We ran MACE-MPA-0 (machine-learned potential) on MgGa2As2 (magnesium gallium arsenide) (R-3m, no. 166) and found that its minimum optical phonon frequency ω_min at the Γ point (imaginary modes negative) is 62.46 1/cm.
We ran MACE-MPA-0 (machine-learned potential) on ordered Hf0.2Zr0.8S2 (R-3m, no. 166) and found that its bulk elastic modulus is 86 GPa.